Computed values

We ran r2SCAN + T-matrix and Boltzmann transport on the Ir_Si defect in β-N4Si3 (charge state +1, free-carrier scattering neglected, defect concentration 1 × 10²⁰ cm⁻³) (remark: this method missed its lab check on dopants that give free carriers; the defect's scattering is probably a little low; this method makes the pure crystal's conductivity far too high) and found that its avg. phonon-defect relaxation rate 1/τ_def (f = 2 THz) is 27 ns⁻¹, its avg. phonon-defect relaxation rate 1/τ_def (f = 3 THz) is 380 ns⁻¹, its avg. phonon-defect relaxation rate 1/τ_def (f = 4 THz) is 390 ns⁻¹, its avg. phonon-defect relaxation rate 1/τ_def (f = 6 THz) is 140 ns⁻¹, its avg. phonon-defect relaxation rate 1/τ_def (f = 8 THz) is 160 ns⁻¹ and its avg. phonon-defect relaxation rate 1/τ_def (f = 12 THz) is 150 ns⁻¹.